formula  space group  theory  calculated band gap [eV]
NbAu₃  P6₃/mmc  HSE06  0.00